First-principles data

| Crystal | Symmetry | System | Functional | Remark | Result |
|---|---|---|---|---|---|
| NaRuO2(110) surface | C2/m | - | DFT-r2SCAN | - | work function 3.94 eV |
| LiTiWCo2As3(0001) surface | P3m1 | no spin | DFT-r2SCAN | may be polar | surface energy 0.43 J/m² |
| ordered W0.52Mo0.48Se0.96S1.04 | P-6 | - | HSE06+D3 | - | net magnetic moment 0.00 μB per atom |
| HfGeAs | P4/nmm | - | DFT-r2SCAN | - | phonon-limited resistivity at 300 K along the best direction in r2SCAN 14.57 μΩ cm; ratio of the highest to the lowest resistivity by direction in r2SCAN 5.66; phonon-limited resistivity at 77 K by Ziman's formula in r2SCAN 3.08 μΩ cm; rise of the phonon-limited resistivity with temperature at 300 K in r2SCAN 0.362 % per K; Drude lifetime of the electrons at 300 K 8.7 fs; plasma energy in r2SCAN 5.29 eV |